First-principles data

Q: What does DD-PBE0 on HSE06 geometries give for the vacancy–sulfur complex (VGa–SN) in hexagonal GaN (charge +1, spin 3/2, about C3v symmetry, nucleus: Ga with 4 N at 1.94 to 1.98 Å, 4.95 Å from the atom with the most spin) (remark: the ground state is unsure)?
A: The ⁶⁹Ga nuclear quadrupole coupling eQV_zz/h is 8.96 MHz and the site spin magnetisation (Voronoi-cell integration) is 0.000 electrons.